Compound & Space group & Functional & Mean Bader charge (Tl) [e] & Mean Bader charge (Fe) [e] & Mean Bader charge (O) [e] \\
\hline
rhombohedral Fe2 O7 Tl2 & R-3m & r2SCAN+U & 1.69 & 2.00 & -1.06 \\